DFT results

When Pt4Tl2P3I3 (#156) is calculated with PBEsol, the lattice parameter a is 7.456 Å, the length of lattice vector c is 5.716 Å, the ρ is 10.03 g cm⁻³, the average nearest-neighbor distance is 2.541 Å and the average distance from Tl to its 3 nearest neighbors is 2.914 Å.